According to LAK on r2SCAN geometries, an O atom (bonded to 2 In, 1 Ga and 1 Zn at 1.98 to 2.15 Å) in amorphous InGaZnO₄ (defect-free, quenched sample 1) (remark: such values missed their lab check; a learned potential made the glass) has a ¹⁷O quadrupolar coupling constant C_Q of 1.61 MHz.